| crystal | space group | system | functional | remark | result | observed |
|---|---|---|---|---|---|---|
| zinc-blende GaP | F-43m | +1% biaxial strain in the (110) plane | DFT-LDA | - | lowest optical phonon at the zone centre (negative if imaginary) 358.0 cm⁻¹ | - |
| Sn2ZnMgO6 | #26 | - | rigid-ion Morse (force field) | - | lowest optical phonon at the zone centre (negative if imaginary) 17.72 cm⁻¹ | - |
| WMg | #65 | - | PET-OMat-S (machine-learned potential) | - | lowest optical phonon at the zone centre (negative if imaginary) 107.5 cm⁻¹ | - |
| 4H-Ge | - | -3% biaxial strain in the (10-10) plane | GGA-PBEsol | doubtful: the k-mesh, or the interpolation on it, may be too coarse | lowest optical phonon at the zone centre (negative if imaginary) 41.09 cm⁻¹ | - |
| Ni4CoSi10 | #87 | - | DFT-LDA | - | lowest optical phonon at the zone centre (negative if imaginary) 186.0 cm⁻¹ | - |
| ScAlO3 | R3c | +3% biaxial strain in the (0001) plane | GGA-PBE | - | lowest optical phonon at the zone centre (negative if imaginary) 210.9 cm⁻¹ | - |
| Li8Te3O | #221 | - | MACE-MPA-0 (machine-learned potential) | - | lowest optical phonon at the zone centre (negative if imaginary) -149.9 cm⁻¹ | - |
| Co2PBr | #187 | -1% biaxial strain in the (0001) plane | MACE-MPA-0 (machine-learned potential) | - | lowest optical phonon at the zone centre (negative if imaginary) 58.10 cm⁻¹ | - |
| L10 GaMn | #123 | at 9 GPa | r2SCAN meta-GGA | - | lowest optical phonon at the zone centre (negative if imaginary) 210.1 cm⁻¹ | - |
| NiPtIr2Si4 | #6 | - | PET-OMat-S (machine-learned potential) | - | lowest optical phonon at the zone centre (negative if imaginary) 75.08 cm⁻¹ | - |
| ordered Zn0.5Hg0.5Te | #160 | - | LDA+U | - | lowest optical phonon at the zone centre (negative if imaginary) 26.46 cm⁻¹ | - |
| BiTeBr | Pnma | - | r²SCAN+D3(BJ) | - | lowest optical phonon at the zone centre (negative if imaginary) 18.38 cm⁻¹ | - |
| NbAlO4 | #30 | -2.25% biaxial strain in the (100) plane | AM05 | - | lowest optical phonon at the zone centre (negative if imaginary) 133.6 cm⁻¹ | - |
| LiNa5S6 | #38 | at 2 GPa | GGA-PBE | - | lowest optical phonon at the zone centre (negative if imaginary) -62.95 cm⁻¹ | - |
| CdZnSSe | P3m1 | -1.2% biaxial strain in the (0001) plane | GGA-PBE | - | lowest optical phonon at the zone centre (negative if imaginary) 46.22 cm⁻¹ | - |
| LiInO | #123 | -0.8% biaxial strain in the (110) plane | DFT-LDA | - | lowest optical phonon at the zone centre (negative if imaginary) 62.10 cm⁻¹ | - |
| GaCu2ScO4 | #164 | - | MACE-MPA-0 (machine-learned potential) | - | lowest optical phonon at the zone centre (negative if imaginary) 51.16 cm⁻¹ | - |
| AlP | P63mc | on the lattice of AlAs | DFT-LDA | - | lowest optical phonon at the zone centre (negative if imaginary) 114.1 cm⁻¹; mean electronic relative permittivity 8.639 | unstrained AlP (F-43m): electronic permittivity = 7.5 (300 K) |
| Zn2Mg2SeTe3 | #25 | +1.8% shear strain between [001] and [010] | GGA-PBE | - | lowest optical phonon at the zone centre (negative if imaginary) 47.77 cm⁻¹ | - |
| TaGe | P63/mmc | - | r2SCAN meta-GGA | - | lowest optical phonon at the zone centre (negative if imaginary) 102.5 cm⁻¹ | - |
| ordered Hg0.5Zn0.5S | #156 | -3.6% biaxial strain in the (0001) plane | Stillinger-Weber (force field) | - | lowest optical phonon at the zone centre (negative if imaginary) 68.03 cm⁻¹ | - |
| HfMg2GeO6 | #146 | - | MACE-MPA-0 (machine-learned potential) | - | lowest optical phonon at the zone centre (negative if imaginary) 176.2 cm⁻¹ | - |
| ZrTiSi2 | Cmmm | - | MACE-MPA-0 (machine-learned potential) | - | lowest optical phonon at the zone centre (negative if imaginary) 61.46 cm⁻¹ | - |
| AlScP2 | #123 | - | GGA-PBEsol | - | lowest optical phonon at the zone centre (negative if imaginary) 60.63 cm⁻¹ | - |